Calculated properties

With LDA, we obtain for the FeB-type ZrGe(100) surface (14.2 Å thick) a surface energy σ of 2.40 J/m^2.